Calculated properties

At the DFT-PBEsol level, a neutral Co vacancy in Co2AlGe2 [P-3m1] (30-atom cell) shows a mean density of states in a window of roughly ±0.4 eV centred on E_F of 0.390 states/eV per atom.
At the DFT-HSE06 level, the HfNi2Si2 (100) surface [P4/nmm, tetragonal] (3.7-Å-thick slab) shows a theoretical bandgap energy of 0.00 eV.
According to WC, Y3Au2Ag3 [P31m] has a mean density of states in a window of roughly ±0.4 eV centred on E_F of 0.639 states/eV per atom.
According to DFT-HSE06, Bi2Si3S9 [P6_3/m, hexagonal] has a theoretical bandgap energy of 2.83 eV.
At the DFT (LDA) level, a (100) film of Na3H2I (about 9 Å thick (on the ordered crystal's own axes), with K for the outermost Na) shows a theoretical minimum direct band gap of 3.180 eV.
According to vdW-DF-cx, the Sc3Ir2Ni (101) surface [P4/mmm, tetragonal] (12.0-Å-thick slab) has a surface energy γ of 2.61 J/m^2.
At the TM level, the (100) surface of Ru4NiSi5 [C2/m] (5.9 Å film) shows a workfunction of 4.72 eV.
At the mBEEF level, neutral V_H (1-fold site) in Cs3PdH5 [P4/mbm, tetragonal] (periodic cell with 36 atoms) shows a net magnetic moment of the simulation cell (spin only) of 1 Bohr magnetons and a largest local magnetic moment (spin contribution) of 0.333 Bohr magnetons.
According to r2SCAN+SOC, Ge_As (site 1 of 2) in Ca8As5P [I-4, tetragonal] (1-in-10 replacement) has a mean density of states in a window of roughly ±0.4 eV centred on E_F of 0.459 states/eV per atom.
According to optB88-vdW, the Ta3V3Rh2 (10-10) surface [R32, rhombohedral] (4.0-Å-thick slab) has a mean density of states in a window of roughly ±0.2 eV centred on E_F of 1.108 states/eV per atom.
According to DFT-PBEsol, neutral V_Te (site 1 of 4) in In4GaTe4Se [Imm2, orthorhombic] (periodic cell with 30 atoms) has a mean density of states in a window of roughly ±0.4 eV centred on E_F of 0.397 states/eV per atom.
At the DFT-PBEsol level, Mn3FeAl2B4 [Cm, monoclinic] shows an average distance between Mn and its 6 nearest neighbours of 2.131 Å and an average distance between Fe and its 6 nearest neighbours of 2.130 Å.
According to DFT-PBEsol, the Ta4Pd (001) surface [Fmmm, orthorhombic] (11.1-Å-thick slab) has a surface energy γ of 2.56 J/m^2.
According to PBEsol+DMFT, neutral O_i in TlNiGaF6 [P312, trigonal] (periodic cell with 27 atoms) has a largest screened d-shell local moment in the paramagnetic phase of 1.934 Bohr magnetons and a largest instantaneous d-shell moment m_inst of 1.950 Bohr magnetons.
At the GLLB-SC level, an atomically thin sheet of Zr3S2Se4 [C2/m, monoclinic] (1 layer thick) (remark: doubtful) shows a CBM effective mass of 0.45 m_e.
At the DFT-r2SCAN level, Sn substituting for In (site 2 of 5) in In5GaAs2Sb4 [Cm] (1 in 15) (remark: doubtful) shows a substitution energy E_sub of 0.91 eV.